formula & space group & case & functional & net spin moment [Bohr magnetons per atom] \\
\hline
NiO (nickel(II) oxide) & No. 129 & lattice fixed to that of SnO & rev-vdW-DF2 & 0.57 \\